DFT results

Crystal  Symmetry  Theory  Remark  Magnetic moment [μ_B/atom]
Nb$_{2}$Cd  Fmmm, no. 69  r2SCAN+rVV10  -  0.00
CaLuRh$_{4}$  F$\bar{4}$3m, no. 216  PBEsol  -  0.00
Mg5ScAl7Si5N18  P1  r²SCAN  -  0.00
LuCrSeS  R3m, no. 160  r²SCAN  -  1.25
LaPt  Cmcm  r²SCAN  -  0.00
LiBaF3  Pm-3m  r2SCAN+rVV10  -  0.00
ZrCuH$_{3}$  Cmcm, no. 63  r²SCAN  -  0.00
Zn$_{3}$PI$_{3}$  R3m, no. 160  PBE  -  0.00
HoAlSiO  P4/nmm, no. 129  r²SCAN  4f moments left out  0.00
ScMoC$_{2}$  P6$_{3}$/mmc, no. 194  r²SCAN  -  0.00
Ca$_{3}$SbI$_{3}$  Pm$\bar{3}$m, no. 221  r2SCAN+rVV10  -  0.00
TlSb(AsO4)2  P-3  r²SCAN  -  0.00
ZnSb2F8  C2/m  HSE06+D3  -  0.00
LiHSe  R3m, no. 160  PBE  -  0.00
LaCu2Al2  I4/mmm  PBEsol  -  0.00
TlPb$_{2}$Ta$_{3}$O$_{10}$  P4/mmm, no. 123  r²SCAN  -  0.00